First-principles data

| compound | symmetry | system | theory | remark | result |
|---|---|---|---|---|---|
| 4H-SiC | P6_3mc | Si-site Mg neighboring Si-site P, 4H polytype, charge 0, spin 1/2, on the quasi-cubic site of Si and the quasi-cubic site of Si, about C1 symmetry, nucleus: C with 3 Si at 1.85 to 1.87 Å and 1 Mg at 2.19 Å, with the most spin | hybrid DFT (HSE06) | - | isotropic ¹³C hyperfine coupling constant 48.1 MHz; ¹³C anisotropic hyperfine parameter b (A∥ = a + 2b) 52.2 MHz; integrated spin magnetization in the atom's Voronoi volume 0.557 electrons; PAW-sphere s spin population of the atom 0.017 electrons; spin-up minus spin-down p occupation in the atom's PAW sphere 0.294 electrons |
| C | Fd-3m | In on C's site, charge 0, spin 1/2, about C3v symmetry, nucleus: C with 3 C at 1.49 to 1.51 Å and 1 In at 1.89 Å, 3.11 Å from the atom with the most spin, mean of 3 alike | r2SCAN on HSE06 geometries | in a test radical the isotropic part was over 25% off the all-electron value | isotropic ¹³C hyperfine coupling constant 3.75 MHz; ¹³C anisotropic hyperfine parameter b (A∥ = a + 2b) 5.65 MHz |